LDA gives ScTaO4 in P-4m2 (at 5 GPa) a cell volume per atom of 9.8 Å³ per atom.
PBE predicts that Cs2AgGaCl6 in Fm-3m has a cell volume per atom of 28.5 Å³ per atom.
PBEsol predicts that CuAu-ordered Ga₂PAs (keeping the Al₂PAs lattice) has a Voigt–Reuss–Hill shear modulus of 47.39 GPa, a Young's modulus (Voigt–Reuss–Hill average) of 116.5 GPa, a C11 of 143.9 GPa, a C12 of 22.83 GPa and a C13 of 49.35 GPa.
PBE gives ScInN₂ in C2/m (remark: doubtful) an orientationally averaged effective hole mass (harmonic average) of 0.759 m_0.
PET-OMat-S (machine-learned potential) gives antiperovskite Cr₃GaN in Pm3̄m a Voigt–Reuss–Hill shear modulus of 81.91 GPa, a Young's modulus (Voigt–Reuss–Hill average) of 215.8 GPa, a C11 of 353.4 GPa, a C12 of 118.0 GPa, a C44 of 64.04 GPa and a Poisson's ratio (Voigt–Reuss–Hill average) of 0.317.
PBEsol gives HfTaCN in P3m1 (P3m1 order with 62% unlike pairs) a crystallographic density Dx of 13.88 g cm⁻³, an average distance from each atom to its closest neighbor of 2.235 angstrom, a unit cell dimension a of 6.095 angstrom and a length of lattice vector c of 5.735 angstrom.
PBE gives CsSnI₂Br in P4/mmm ((001) plane strained biaxially by +1.6%) (remark: doubtful) a total energy per atom referenced to zero strain of 2.821 meV/atom.
GFN1-xTB (tight binding) gives 39R-SiC ((0001) plane strained biaxially by +3%) an orientationally averaged effective hole mass (harmonic average) of 0.761 m_0. As measured, unstrained SiC (phase not stated) has a hole mass of 1 m_e (mean value).
PBEsol predicts that InGa₂ScN₄ in P3m1 (uniaxial strain ∥ [0001]: +1%) has a unit cell dimension a of 3.334 angstrom, a length of lattice vector c of 10.92 angstrom, a crystallographic density Dx of 5.609 g cm⁻³, an average distance from each atom to its closest neighbor of 2.004 angstrom, a minimum first-shell coordination distance d_min of Ga of 1.943 angstrom and a distance from Ga to its farthest first-shell neighbor of 2.018 angstrom.
PBE predicts that TaO₂Cl in P4₂/mmc (at a pressure of 4.5 GPa) has a unit cell dimension a of 4.408 angstrom, a length of lattice vector c of 7.686 angstrom, a crystallographic density Dx of 5.525 g cm⁻³, an average distance from each atom to its closest neighbor of 2.063 angstrom and an average nearest-neighbor distance at the 2-coordinate Cl site of 2.204 angstrom.
r2SCAN gives Y₂NBr₃ in Ibam (at a pressure of 3 GPa) a unit cell dimension a of 6.861 angstrom, a cell length b of 13.21 angstrom, a length of lattice vector c of 6.154 angstrom, a crystallographic density Dx of 5.140 g cm⁻³ and an average distance from each atom to its closest neighbor of 2.559 angstrom.
PBE gives In₂Ga₂PSbAs₂ in C2 a cell volume per atom of 27.2 Å³ per atom.